First-principles data

tetragonal N3Nb4 in I4/mmm, No. 139, Cl_i migration, chlorine substitutes for and ejects a lattice nitrogen atom during migration, along [001], where diffusion is fastest, exposed to Cl2 gas at 1 bar, hypothetical dilute solid solution with no compound formed / r²SCAN + harmonic transition-state theory (remark: not checked against measurements; the small cell strains the saddle, raising its energy; a lower path may have been missed) / log10 P (permeability in atoms/m/s, T = 100 °C) -72.1 / log10 P (permeability in atoms/m/s, T = 400 °C) -32.0 / log10 P (permeability in atoms/m/s, T = 800 °C) -13.4
amorphous GaZnO_x (Ga/Zn = 2/1), O atom (bonded to 2 Ga and 1 Zn; 2.78 Å from the defect) at an O vacancy (charge 0; the missing O was bonded to 2 Ga and 1 Zn; nearest metals Ga at 1.5 Å, Ga at 1.7 Å, Zn at 2.6 Å, Zn at 3.2 Å and Ga at 3.6 Å) / LAK on r²SCAN geometries (remark: such values missed their lab check; a learned potential made the glass) / NQCC C_Q for ¹⁷O 5.43 MHz